Computed values

Compound  Space group  System  Method  Remark  Result
GeSi2  P-3m1, no. 164  external pressure of 1.5 GPa  HSE06  -  calculated electronic band gap 1.09 eV
NiRhHg3Mg  C2/m, no. 12  -  PET-OMat-S (machine-learned potential)  -  aggregate shear-wave velocity VS 1.893 km s⁻¹; elastic-constant Debye temperature TD 229.2 K
K3H2F  Immm  at 1.5 GPa  HSEsol+SOC  -  volume 19.2 Å³ per atom
Al2Fe3Ge  P-3m1, no. 164  fixed Fe3Al2Si cell  r²SCAN+SOC  -  D(E) averaged from about 0.2 eV below to about 0.2 eV above EF 0.760 states/eV per atom; largest local magnetic moment (spin contribution) 0.579 μ_B; largest single-atom μ_orb (magnitude) 0.026 μ_B
Au4PtBa  Cmmm, no. 65  -  SCAN+rVV10  -  volume 20.7 Å³ per atom
Pd4Au  I4/mmm, no. 139  -  HSE06  -  calculated electronic band gap 0.00 eV
NiSn2  R-3m  on the lattice of AuSn2  HSE06  doubtful  avg. Fermi velocity vF 9.560 10⁵ m/s
InHf2C MAX phase  P63/mmc, no. 194  external pressure of 4 GPa  PBEsol  -  volume 16.8 Å³ per atom